DFT results

[vdW-DF3-opt2] Sc2Se2Te (Immm, #71): formation energy per atom = -1.56 eV atom⁻¹
[TPSS] scandium indium yttrium nitride (ScInY2N4) (C2/m, #12) (remark: doubtful: it includes the strain energy of another functional's geometry): formation energy per atom = -1.33 eV atom⁻¹
[TM] lanthanum indium selenide (LaInSe2) (Pmn21, #31): formation energy per atom = -1.41 eV atom⁻¹
[DFT (PBEsol)] cesium lithium bismuth bromide (CsLi2BiBr6) (R-3, #148): formation energy per atom = -1.43 eV atom⁻¹
[hybrid DFT (HSE06)] lanthanum copper germanide (LaCuGe2) (R-3m, #166): formation energy per atom = -0.53 eV atom⁻¹
[DFT (PBEsol)] rubidium sodium phosphide (RbNa2P) (Pmmn, #59): formation energy per atom = -0.28 eV atom⁻¹
[hybrid DFT (HSE06)] La-Ir-Au compound La2Ir2Au (Immm, #71) (remark: doubtful: it includes the strain energy of another functional's geometry): formation energy per atom = -0.73 eV atom⁻¹
[optB88-vdW] lead strontium oxide (Pb3SrO4) (Cmmm, #65): formation energy per atom = -1.80 eV atom⁻¹
[vdW-DF-cx] manganese hafnium oxide (MnHfO3) (R-3, #148) (remark: doubtful: it includes the strain energy of another functional's geometry): formation energy per atom = -2.73 eV atom⁻¹
[WC] ordered Pt4Sn0.5Ge0.5 (C2/m, #12): formation energy per atom = -0.10 eV atom⁻¹
[OFR2] platinum palladium silicide (Pt3PdSi2) (C222, #21): formation energy per atom = -0.70 eV atom⁻¹
[DFT (PBEsol)] Sr2Nb2O7 (C2/m): formation energy per atom = -2.98 eV atom⁻¹